Simulation summary

aqueous [Cu(C10H8N2)(H2O)4]²⁺, octahedral, doublet, ligand bound by 2 ring N; ligand, in any protonation state: 2,2′-bipyridine by ωB97M-V/SMD//B3LYP-D4 with no outer waters => IAO charge on Cu 1.40 e, intrinsic atomic orbital charge on the 2,2′-bipyridine ligand 0.32 e, average IAO charge per water ligand 0.07 e, IAO charge on the most positive H 0.438 e, atomic spin population of copper 0.74